Computed values

With r2SCAN+D3(BJ), we obtain for the (010) surface plane of Cs₂NaVO₄ in P2₁/m (9.2 Å thick layer) an electron affinity of 1.4 eV.
With r²SCAN, we obtain for the (100) surface of HgGeSe in Pmn21 (9.7 Å film) an electron affinity of 4.2 eV.
With r2SCAN+D3(BJ)-ATM, we obtain for the (001) surface plane of Sc₄CSn₂ in I4/mmm (14.8 Å thick layer) an electron affinity of 3.6 eV.
Calculations on a (11-20)-oriented film of PbTe (approximately 11 Å thick, with Hg on the outermost Pb sites) with r²SCAN yield an electron affinity of 4.4 eV.